| crystal | space group | case | theory | remark | result |
|---|---|---|---|---|---|
| 6-atom Rh nanocluster on β-Si<sub>3</sub>N<sub>4</sub>(10-10) whose surface holds 4.5 NH<sub>2</sub> and 4.5 NH per nm² | - | lowest-energy geometry found, no chemical reaction with the support | PBEsol | the same calculation in r2SCAN+rVV10 missed its lab check; may include a change of the surface itself; an atom lies within the surface | energy per atom relative to the bulk metal 2.21 eV; E<sub>bind</sub> per atom, free-atom reference (positive = stable) 4.47 eV; energy required to break up into separate 4- and 2-atom clusters on the surface 3.32 eV; energy required to break up into separate 3- and 3-atom clusters on the surface 4.42 eV |
| α-quartz SiO<sub>2</sub> | P3<sub>2</sub>21 | (C<sub>Si</sub> + Na<sub>i</sub>) complex, charge 0, spin 1/2, about C1 symmetry, nucleus: O with 1 C at 1.32 Å and 1 Si at 1.61 Å, 1.32 Å from the atom with the most spin | DD-PBE0 on HSE06 geometries | - | isotropic ¹⁷O hyperfine constant A<sub>iso</sub> -83.4 MHz; ¹⁷O anisotropic HFCC A<sub>aniso</sub> (A∥ = A<sub>iso</sub> + 2A_aniso) -14.7 MHz; C<sub>Q</sub>(¹⁷O) -10.5 MHz; net unpaired spin inside the atomic Voronoi polyhedron 0.086 electrons |
| dissociation of adsorbed HCOOH into adsorbed COOH and H on Ir(211) with 1.6 preadsorbed Cp ligands per nm² | - | cell cross-section 1.82 nm^2 | rev-vdW-DF2 | this method missed its lab check on clean surfaces' barriers; the clean surface's cell may differ in width; the clean surface's value is doubtful | E<sub>TS</sub>(covered) − E<sub>TS</sub>(clean), both relative to the gas phase 0.11 eV |
| vacuum-separated ZrO<sub>2</sub> (101) slab containing 8 cation planes and constructed from the non-centrosymmetric orthorhombic structure (space group Pca2_1) | - | polar axis along c, each face with 1 extra O in peroxide form per 37 Å² surface cell | PBEsol on r²SCAN+rVV10 geometries | not checked against measurements; includes the effect of the field from its faces' net charge; it may have no barrier to the lower form; only metastable | surface excess energy per unit area relative to the parent crystal and gaseous O<sub>2</sub> at 0 K, averaged over both sides 1.758 J/m^2; ΔE vs. bulk m-phase (P21/c) and free O<sub>2</sub> at 0 K 561.0 meV per cation |
| scission of a ring bond in cyclo[CCCCHCHCH]*, yielding CCHCHCHCC*, on Rh(100) | - | - | r²SCAN+rVV10//rev-vdW-DF2 | the same calculation in rev-vdW-DF2 missed its lab check | intrinsic activation energy of the surface step, from the adsorbed reactant 0.73 eV |
| clean (110) surface of molybdenum | - | band of the C-H stretch of CH3 bonded to C (the lower in wavenumber of 2 such; one mode per cell) at the reacting site after the step ZnEt2 → ZnEt* + Et*, supercell cross-section 1.1 nm² | rev-vdW-DF2 | the product may have lower forms | average length of the stretching bonds 1.165 Å |
| substitutional N on an O site near the amorphous HfO<sub>2</sub>/amorphous InGaZn<sub>4</sub>O<sub>7</sub> interface | - | 0.2 Å deep in the a-InGaZn<sub>4</sub>O<sub>7</sub> layer measured from interface 2, bonded to 2 Hf and 1 Zn | TASK | one site in one model; includes a wider rearrangement of the stack; not converged with the cell's size; the same calculation in HSE06 missed its lab check | effective correlation energy U for defect charge q = +4 1.07 eV; effective correlation energy U for defect charge q = +3 0.41 eV; effective correlation energy U for defect charge q = +2 -0.44 eV |
| ZrSi<sub>2</sub> | Cmcm | (101) facet, C49 structure, axes c < a < b, 13.0 Å slab, relaxed in the 1×1 cell, a cut that shares one atomic plane's atoms between the two sides, with Si outermost on one side and Zr and Si on the other, on the side cut with Si outermost, for the Zr atom 0.50 Å below the outermost atom | r²SCAN | may depend on the slab's thickness | outward relaxation relative to the bulk-terminated position -0.14 Å; displacement parallel to the surface from the ideal bulk site 0.02 Å; Bader charge 1.43 e; shortest Zr-Si interatomic distance 2.618 Å |
| a-InGaZnO (In:Ga:Zn = 1:4:1) | - | O atom (bonded to 1 In and 2 Ga; 3.27 Å from the defect) at interstitial H (charge +1; as a hydroxyl; nearest metals Ga at 2.5 Å, Ga at 2.6 Å, Ga at 2.6 Å, Ga at 3.1 Å and Ga at 3.2 Å) | HSE06 on r²SCAN geometries | such values missed their lab check; a learned potential made the glass | C_Q (e²qQ/h) of ¹⁷O 4.48 MHz |
| the reaction Ni(acac)2* → Ni(CH3C(O)CHC(CH2)O)(acac)* + H* on Ni/Si-terminated NiSi(111) precovered with 1.3 acac per nm² | - | 1.54 nm² cell, acac: acetylacetonate | harmonic transition-state theory on optB88-vdW//rev-vdW-DF2 | the same calculation in rev-vdW-DF2 missed its lab check on clean surfaces' barriers; may be too fast, as any rise to the separated fragments isn't counted | log10 of the forward rate constant in s⁻¹ at 200 °C 1.5; log10 of the forward rate constant in s⁻¹ at 300 °C 3.5; log10 of the forward rate constant in s⁻¹ at 400 °C 4.8; log10 of the reactive sticking coefficient at 300 °C, neglecting site blocking by the layer 0.0 |
| clean (111) surface of nickel | - | O atom (in CO; bonded to C) of the adsorbed product of the step CoCp(CO)2 → Co(C5H5)(CO)* + CO*, coverage = 1.20/nm2 | PBEsol ΔSCF on r²SCAN+rVV10 geometries | not checked against measurements; the product may have lower forms | ΔE<sub>B</sub>(O 1s) + Φ(adsorbate-free surface), relative to gaseous (C5H5)Co(CO)2, O bonded to C -2.89 eV |
| wurtzite AlN | - | (Ti<sub>Al</sub> + Y<sub>Al</sub>) complex, charge 0, spin 1/2, about Cs symmetry, nucleus: Al with 4 N at 1.87 to 1.90 Å, 3.17 Å from the atom with the most spin, mean of 2 alike | DD-PBE0 on HSE06 geometries | the isotropic part lacks core polarization | ²⁷Al Fermi contact coupling A<sub>iso</sub> 14.2 MHz; ²⁷Al dipolar hyperfine coupling b (A<sub>∥</sub> = a<sub>iso</sub> + 2b) 1.16 MHz |